DFT results

| compound | symmetry | method | remark | result |
|---|---|---|---|---|
| LiCaP | No. 187 | LDA+SOC | doubtful | direction-averaged hole mass m_h (harmonic mean) 0.517 m0 |
| Ca4CdCuO6 | C2/m | DFT-r2SCAN | doubtful | direction-averaged hole mass m_h (harmonic mean) 1.785 m0 |
| SrMg2Si2O7 | Imm2 | AK13 | doubtful | direction-averaged hole mass m_h (harmonic mean) 3.871 m0 |
| NaTaOCl4 | No. 5 | rVV10 | doubtful | direction-averaged hole mass m_h (harmonic mean) 1.933 m0 |
| ordered Cd0.5Hg0.25Zn0.25Te | No. 6 | DFT-r2SCAN | - | direction-averaged hole mass m_h (harmonic mean) 0.143 m0; highest Γ-point phonon frequency of the simulation cell 160.9 cm-1; alloy formation enthalpy from the Amm2 parent compounds Cd3ZnTe4 and Hg3ZnTe4 1.172 meV atom⁻¹ |
| Rb4H4TeS3 | No. 8 | DFT-r2SCAN | - | direction-averaged hole mass m_h (harmonic mean) 3.093 m0; Voigt–Reuss–Hill shear modulus 5.83 GPa; Hill-averaged Young's modulus 15.47 GPa; Poisson's ratio (Voigt–Reuss–Hill average) 0.327; longitudinal wave speed c_L in a polycrystal 2.748 km s⁻¹ |
| Ti3SO5 | No. 157 | HSE06+D3(BJ) | doubtful | direction-averaged hole mass m_h (harmonic mean) 2.643 m0 |
| Sc2Te3 | R-3c | DFT-r2SCAN | - | direction-averaged hole mass m_h (harmonic mean) 0.189 m0; Voigt–Reuss–Hill shear modulus 26.09 GPa; Hill-averaged Young's modulus 67.01 GPa; elastic stiffness c11 79.86 GPa; elastic stiffness c12 32.46 GPa |